DFT results

molybdenum monophosphide (MoP) (P-6m2, #187), vacancy-assisted Ti migration, occupying the Mo lattice site, associated with a missing Mo atom by PBEsol on r²SCAN geometries (remark: the same calculation in r2SCAN missed its lab check; a structure wasn't relaxed in its final electronic state; a saddle isn't fully relaxed) -> activation energy of diffusion at a fixed vacancy concentration 4.14 eV
rhodium aluminide (RhAl) (Pm-3m, #221), vacancy-assisted Re migration, occupying the Al lattice site, associated with a missing Al atom by r2SCAN (remark: this method missed its lab check) -> activation energy of diffusion at a fixed vacancy concentration 3.41 eV
molybdenum monocarbide (MoC) (P-6m2, #187), vacancy-assisted K migration, occupying the Mo lattice site, associated with a missing Mo atom by r2SCAN (remark: this method missed its lab check) -> activation energy of diffusion at a fixed vacancy concentration 1.45 eV
rhodium monosilicide (RhSi) (Pnma, #62), vacancy-assisted Nb migration, substitutional on the Rh site, paired with a Rh vacancy, b < a < c setting by optB86b-vdW on r²SCAN geometries (remark: the same calculation in r2SCAN missed its lab check; may not be converged with the cell's size; an upper bound) -> activation energy of diffusion at a fixed vacancy concentration 2.36 eV